{"compound": "Ga8ScBa", "space_group": "C2/m, No. 12", "system": "(010)-oriented surface, 6.9 Å film", "method": "rev-vdW-DF2", "work function [eV]": 4.09}
{"compound": "Ga2Al2PAs2Sb", "space_group": "P2, No. 3", "method": "PBE", "formation energy [eV per atom]": -0.34}
{"compound": "MoWNbC3", "space_group": "Amm2, No. 38", "system": "(010)-oriented surface, 8.9 Å film", "method": "PBEsol", "remark": "doubtful: it includes the strain energy of another functional's geometry", "surface energy γ [J/m2]": 3.40}
{"compound": "L12 Pd3Ti", "space_group": "Pm-3m, No. 221", "system": "point defect Zr_Ti, 1 in 8", "method": "PBEsol", "cell length a [Å]": 3.882, "⟨d⟩ from the doped site to its 12 NNs [Å]": 2.777, "relative change in volume per atom [%]": 1.021}
{"compound": "PtNi3", "space_group": "C2/m", "system": "(001) surface, 8.5 Å film", "method": "PBE", "magnetization M [Bohr magnetons per atom]": 0.63}
{"compound": "TiNiSi2", "space_group": "Pmn21", "system": "Hf substituting for Ti, 25% Hf", "method": "LDA (VWN)", "DOS within ~0.4 eV of E_F [states/eV per atom]": 0.393}
{"compound": "full-Heusler AlFeCo2", "system": "(110)-oriented surface, 8.0 Å film", "method": "PBEsol", "DOS within ~0.2 eV of E_F [states/eV per atom]": 0.711, "spin polarization ratio near the Fermi energy [%]": -26.76, "highest spin magnetic moment among all atomic sites [μ_B]": 2.697}
{"compound": "CuO", "space_group": "P42/mmc, No. 131", "system": "(101)-oriented surface, 7.6 Å film", "method": "PBEsol", "work function [eV]": 5.46, "lab value": "CuO (C2/c): work function = 5.34 eV (photoelectric threshold of semiconductor, surface possibly not fully clean)"}